First-principles data

Q: What does ωB97M-V/SMD//B3LYP-D4 give for the third transition state in the aqueous cleavage of the Zr-O bond of Zr(OH)3-OZr(OH)3 (a cluster model of ZrO2) by two HF (3 further explicit waters, etchant at 1 mol/L, its parts already together, a path on which the metal first binds the new group; at this point: Zr-F forms)?
A: The Wiberg bond order (WBO) of the zirconium–oxygen bond to the leaving group is 0.51, the net atomic charge of the zirconium centre from intrinsic atomic orbitals is 1.82 e, the IAO charge on the leaving O is -0.82 e and the Wiberg bond index of the forming Zr–F bond is 0.11.

Q: What does ωB97M-V/SMD//B3LYP-D4 give for the second transition state in the aqueous cleavage of the Zr-O bond of ZrF3-OZr(OH)3 (a cluster model of ZrO2) by HF with H3O⁺ (3 further explicit waters, etchant at 1 mol/L, its parts already together, a path on which the metal first binds the new group; at this point: Zr-O breaks)?
A: The Wiberg bond order (WBO) of the zirconium–oxygen bond to the leaving group is 0.08, the net atomic charge of the zirconium centre from intrinsic atomic orbitals is 1.91 e and the IAO charge on the leaving O is -0.80 e.

Q: What does ωB97M-V/SMD//B3LYP-D4 give for the 3rd TS for Zr-O cleavage with HF₂⁻(aq) as the etching species and the Zr(OH)₃-OZr(OH)₃ cluster standing in for ZrO₂ (6 further explicit waters, etchant at 1 mol/L, a path on which the metal first binds the new group; at this point: Zr-O forms and Zr-O breaks)?
A: The Wiberg bond order (WBO) of the zirconium–oxygen bond to the leaving group is 0.08, the net atomic charge of the zirconium centre from intrinsic atomic orbitals is 1.81 e, the IAO charge on the leaving O is -0.86 e and the Wiberg bond index of the forming Zr–O bond is 0.32.

Q: What does ωB97M-V/SMD//B3LYP-D4 give for TS2 of aqueous H₃PO₄ etching of the Zr-O bond in Zr(OSiH₃)₂(OH)-OSiH₃, a cluster model of a Zr silicate (3 further explicit waters, etchant at 1 mol/L, a path on which the metal first binds the new group; at this point: H transfer)?
A: The Wiberg bond order (WBO) of the zirconium–oxygen bond to the leaving group is 0.40, the net atomic charge of the zirconium centre from intrinsic atomic orbitals is 1.76 e and the IAO charge on the leaving O is -0.93 e.

Q: What does ωB97M-V/SMD//B3LYP-D4 give for the first intermediate of Zr-O bond rupture in Zr(OH)F₂-OZr(OH)₃ (cluster representation of ZrO₂) by H₂O₂ with an intact O-O bond, in water (3 further explicit waters, etchant at 1 mol/L, a path on which the metal first binds the new group; at this point: with the bond whole and a new group other than water on the metal)?
A: The Wiberg bond order (WBO) of the zirconium–oxygen bond to the leaving group is 0.99, the net atomic charge of the zirconium centre from intrinsic atomic orbitals is 1.79 e and the IAO charge on the leaving O is -0.80 e.